Simulation summary

the gas-phase oxygen transfer TaHCp2 + N2O → TaH(O)Cp2 + N2; PBE0-D3(BJ)//ωB97X-D3(BJ) (remark: the same calculation in ωB97M-V missed its lab check on activation energies; strong spin-orbit coupling is left out; a far lower saddle may exist); enthalpy barrier at 298 K with respect to the free reactants on the triplet potential energy surface 38.3 kJ mol⁻¹